Calculated properties

At the r2SCAN+rVV10 level, BaPt2Sb2 (barium platinum antimonide) (C2/m, no. 12) shows an imaginary part of the dielectric constant due to interband transitions at 0.5 eV of 32, an imaginary part of the dielectric constant due to interband transitions at 0.75 eV of 22, an imaginary part of the dielectric constant due to interband transitions at 1 eV of 21, an imaginary part of the dielectric constant due to interband transitions at 1.25 eV of 20, an imaginary part of the dielectric constant due to interband transitions at 1.5 eV of 18 and an imaginary part of the dielectric constant due to interband transitions at 2 eV of 13.

At the r2SCAN meta-GGA level, NaHSe2 (P1) shows an electron effective mass at 3° from the a axis of 0.13 m0 and an electron effective mass at 4° from the normal to the ac plane of 3.2 m0.

According to r2SCAN meta-GGA, Fr2SrF4 (francium strontium fluoride) (I4/mmm, no. 139) has a F 2p PDOS per atom integrated over occupied states of 5.8 and a normalized first moment of the occupied F 2p projected density of states about the VBM of -0.72 eV.

According to r2SCAN+U, MgNiFe4O8 (magnesium nickel iron oxide) (C2/m, no. 12) has a modulus of rigidity of 79.3 GPa, a Young's modulus of elasticity of 209 GPa, a Poisson coefficient of 0.32, a density of 4.93 g/cm3, a bulk modulus B of 191 GPa and an A^U of 0.24.

According to r2SCAN meta-GGA, LiSc2Mg5 (I4/mmm) has a density of states at the Fermi energy of 0.68 per eV per atom.

According to r2SCAN meta-GGA, Nb3VGa2C2 (P3m1) has an average QTAIM atomic volume of Nb of 13.6 Å^3, an average QTAIM atomic volume of V of 9.8 Å^3, an average QTAIM atomic volume of Ga of 19.0 Å^3 and an average QTAIM atomic volume of C of 11.0 Å^3.

At the r2SCAN+rVV10 level, Y5PSe5 (C2/m, no. 12) shows a compression modulus of 72 GPa.

At the r2SCAN with spin–orbit coupling level, NbPOCl8 (Pnma, no. 62) shows a valence-band spin splitting Δv of 0.00 meV, a coefficient α of the SOC-induced valence-band spin splitting of 0.00 eV Å, an energy separation of the spin-split conduction bands of 0.00 meV and a conduction band spin splitting parameter αc of 0.00 eV Å.

According to r2SCAN shifted to the HSE06 gap, KTlF3 (potassium thallium fluoride) (P-1, no. 2) has a refractive index extrapolated to infinite wavelength of 1.62, a high-frequency dielectric constant ε∞ of 2.62, a 589 nm refractive index of 1.66, an optical birefringence (λ → ∞) of 0.013, a birefringence Δn at 589 nm of 0.017 and an Abbe number Vd of 20.

At the r2SCAN+rVV10 shifted to the HSE06 gap level, C6H17GeN3S3 (P-1, no. 2) shows a refractive index extrapolated to infinite wavelength of 1.86, a high-frequency dielectric constant ε∞ of 3.45, a 589 nm refractive index of 1.90, an optical birefringence (λ → ∞) of 0.081, a birefringence Δn at 589 nm of 0.091 and an Abbe number Vd of 28.

According to r2SCAN+rVV10, Cs4BiH (cesium bismuth hydride) (C2/c, no. 15) has a distance between the nearest cesium and hydrogen atoms of 3.12 angstrom and a distance between the nearest cesium and bismuth atoms of 3.84 angstrom.

At the r2SCAN meta-GGA level, Zr2NbC3 (Pnma) shows a C44 of 180 GPa, a C55 of 212 GPa and a C66 of 180 GPa.